First-principles data

a Si vacancy near the interface of SiO2 on the polar faces of 4H-SiC (model 4) (3.8 Å from the SiO2/4H-SiC(000-1) interface (C face, interface 2), on the SiC side, site bonded to 4 C) was studied in HSE06 (remark: one site in one model; this method missed its lab check), where its isotropic part of the C-13 hyperfine tensor on the atom with the most spin, charge state -1 equals 45.6 MHz.